Computed values

DFT-r2SCAN predicts that AlCuAg (100) (Imm2) (7.6 Å film) has an average distance from each atom to its closest neighbor of 2.549 Å, a film thickness measured between the outermost atomic centers of 6.137 Å and a minimum nearest-neighbour distance of 2.447 Å. SevenNet-0 (machine-learned potential) gives IrHfSi2 (100) (Pmn2_1) (8.1 Å film) a specific surface energy of 0.97 J m-2. WC gives Cu2Ni (Immm) an avg. Fermi velocity v_F of 4.654 10⁵ m/s. DFT-PBEsol predicts that Ni2Co3Si10 (001) (C2/m) (8.0 Å film) has a work function φ of 5.11 eV. DFT-r2SCAN gives calcite (calcium carbonate) a calculated maximum bandgap in the neighbourhood of the Fermi energy of 5.731 eV and a calculated electronic gap between occupied and empty levels of 5.731 eV. DFT-PBE predicts that AlInAsSb (11-20) (R3m) (6.6 Å film) has a specific surface energy of 0.52 J m-2. DFT-PBEsol gives NiMn2O3 (10-10) (P-3m1) (5.3 Å film) (remark: doubtful: differences from other cells or methods may come from unequal k-meshes, smearings or other settings) a largest atomic spin magnetic moment of 3.252 μ_B. DFT-PBEsol predicts that the neutral point defect V_{Sn} in ordered Sn0.125Ge0.875 (P3m1) (32-atom cell, Sn-rich) (remark: doubtful) has a defect formation enthalpy ΔH_f of 1.74 eV.